formula; symmetry; system; functional; remark; result
orthorhombic Al₆Mn; Cmcm; Ge on the Mn site (Ge_Mn), 1 out of 6; TPSS; doubtful: it includes the strain energy of another functional's geometry; ΔE_sub 2.8 eV
orthorhombic As₂BaCaCd (100); Cmc2₁; 4.4 Å slab; PBEsol; -; electron affinity (EA) 1.9 eV